[LAK + Landauer transport] B at a (101̄2)[12̄10] STGB in hcp Ru, interstitial, 2.92 solute atoms per nm² (remark: the same calculation in r2SCAN missed its lab check on pure metals' clean boundaries; may not be converged): specific resistance added to the clean boundary's = -0.001 fΩ m², specific resistance = 0.549 fΩ m², mean electron reflection probability = 48.9 %, Landauer conductance per area = 0.8906 ×10¹⁵ S/m²
[LAK + Landauer transport] B at the symmetric Σ3 (111)[11̄0] tilt GB in body-centered cubic Mo, interstitial, 2.91 solute atoms per nm² (remark: the same calculation in r2SCAN missed its lab check on pure metals' clean boundaries): specific resistance added to the clean boundary's = 0.015 fΩ m², specific resistance = 0.819 fΩ m², mean electron reflection probability = 48.8 %, Landauer conductance per area = 0.5957 ×10¹⁵ S/m²